DFT results

Calculations on C11H17NO3 in P1 with DD-RSH-CAM yield a theoretical band gap of 7.88 eV.
With PBE0, we obtain for trigonal SnCd₃STe₃ in P3m1 a theoretical band gap of 1.04 eV.
Calculations on BaSrSb2O6 in Cm with DFT-HSE06 yield a theoretical band gap of 1.64 eV.
With GW (G0W0 from r²SCAN), we obtain for monoclinic BiPSe₃ in P2₁/m (with the lattice vectors of BiAsSe₃) a theoretical band gap of 0.73 eV.
Calculations on cubic ordered Zr₀.₅Ti₀.₅Ir₃ in Fm3̄m (under uniaxial strain of +0.8% in the [001] direction) with DFT-r2SCAN yield a theoretical band gap of 0.00 eV.
Calculations on Nb2PtNi in P21/m (on the lattice of Hf2PtNi) with DFT-r2SCAN yield a theoretical band gap of 0.00 eV.
Calculations on monoclinic Na₂LaYSe₄ (sodium lanthanum yttrium selenide) in P2/m with TPSSh yield a theoretical band gap of 2.67 eV.
With DFT-PBEsol, we obtain for rhombohedral MgHg₅Se₆ (magnesium mercury selenide) in R32 (with the lattice vectors of MgPb₅Se₆) a theoretical band gap of 0.00 eV.
Calculations on orthorhombic BeCd₃Se₂Te₂ in Pmm2 with AM05 yield a theoretical band gap of 0.72 eV.
Calculations on tetragonal Mn-Fe-Pt-Pd compound MnFe₂Pt₂Pd in P4/mmm (with the lattice vectors of MnFe₂Pt₂Ni) with AM05 yield a theoretical band gap of 0.00 eV.
With HISS, we obtain for ZrFeSi in P4/nmm a theoretical band gap of 0.00 eV.
Calculations on orthorhombic Ge₂SiC₂ in Ima2 with DFT-PBEsol yield a theoretical band gap of 0.00 eV.
Calculations on rhombohedral In₆AlSb₇ (indium aluminum antimonide) in R3m with DFT-r2SCAN yield a theoretical band gap of 0.22 eV.
Calculations on monoclinic OsInO₄ (osmium indium oxide) in P2₁/c with vdW-DF-cx yield a theoretical band gap of 0.00 eV.
Calculations on monoclinic Ag₂AlGaO₄ (silver aluminum gallium oxide) in P2/m (with the lattice vectors of Ag₂ScAlO₄) with DFT-HSE06 yield a theoretical band gap of 2.29 eV.
With HSE12s, we obtain for orthorhombic Mo-Pt compound MoPt₂ in Immm a theoretical band gap of 0.00 eV.
Calculations on monoclinic NiMo₂Si₂ (nickel molybdenum silicide) in C2/m (under uniaxial strain of +2% in the [001] direction, other dimensions fixed) with DFT-r2SCAN yield a theoretical band gap of 0.00 eV.
Calculations on orthorhombic GaSc₂N₃ (gallium scandium nitride) in Cmcm (Cmcm configuration, 22% heteroatomic pairs) with optB88-vdW yield a theoretical band gap of 0.90 eV.
With PBEsol+D3(BJ), we obtain for monoclinic B₆As₅Sb in Pm (-1% biaxial strain parallel to (100)) a theoretical band gap of 0.71 eV.
Calculations on Lu6Ga2N in Fm-3m with DFT-HSE06 yield a theoretical band gap of 0.00 eV.
Calculations on orthorhombic Cd₃MgS₂Se₂ in Cmmm (under uniaxial strain of +1% in the [010] direction, other dimensions fixed) with DFT-r2SCAN (remark: doubtful: the gap is so narrow that the bands may be crossed or inverted) yield a theoretical band gap of 0.12 eV.
With GLLB-SC, we obtain for Mg2SeS in P-4m2 (-1% uniaxial strain along [100]) a theoretical band gap of 5.32 eV.
Calculations on cubic Lu₆In₂N (lutetium indium nitride) in Fm3̄m with DFT-r2SCAN yield a theoretical band gap of 0.00 eV.
With DFT-HSE06, we obtain for tetragonal Ni₁₂AlP₃ (nickel aluminum phosphide) in P4/mmm (+1.6% biaxial strain parallel to (100)) a theoretical band gap of 0.00 eV.
With DFT-HSE06, we obtain for tetragonal Cs₄KCuO₂Se in P4/mmm a theoretical band gap of 2.07 eV.
Calculations on trigonal Ge₈SiC₇ in P3m1 (+1.6% biaxial strain parallel to (0001)) with GFN1-xTB (tight binding) yield a theoretical band gap of 0.00 eV.
Calculations on monoclinic Mn-Cu-Ag-Ga compound Mn₄CuAgGa₂ in Pm with vdW-DF2 yield a theoretical band gap of 0.00 eV.
With DD-RSH-CAM, we obtain for rhombohedral Na₃LuCl₆ (sodium lutetium chloride) in R3̄ a theoretical band gap of 8.88 eV.
With DFT-HSE06, we obtain for tetragonal Ca₂ScPd₄Ge₃ (calcium scandium palladium germanide) in P4̄m2 a theoretical band gap of 0.00 eV.
Calculations on orthorhombic La₄GePTe₂ in Imma (Imma configuration, 62% heteroatomic pairs) with DFT-PBEsol yield a theoretical band gap of 0.00 eV.
Calculations on PtSCl2 in P-1 (-2.4% biaxial strain in the (100) plane) with TASK yield a theoretical band gap of 2.34 eV.
With DFT-HSE06, we obtain for KLa2MnO5 in Immm (spins parallel) (remark: doubtful) a theoretical band gap of 0.69 eV.